Computed values

formula	case	functional	remark	result
amorphous Ga-Zn oxide (Ga:Zn = 1:1)	hydroxyl's O at interstitial H (charge +1)	HSE06 ΔSCF on r2SCAN geometries	a learned potential made the glass; without the cell's charged background, about 0.2 eV higher per unit of positive charge; some sites include a lasting rearrangement of the glass	mean O 1s core-level binding-energy shift over 7 sites (relative to the O mean in the defect-free film) 1.55 eV; lowest of 7 site-resolved oxygen 1s binding-energy shifts, with the oxygen mean in the defect-free film taken as zero 1.05 eV; E_b(O 1s, highest of 7 sites) − E_b(O 1s, defect-free film mean) 2.05 eV
La vacancy on Al/La-terminated C15 Al2La(111)	surface atoms displaced to the lowest-energy structure found in the as-cut cell	RPBE	not checked against measurements; a lower form of the defect may exist	effective formation energy at 300 °C relative to the stoichiometric bulk crystal 1.60 eV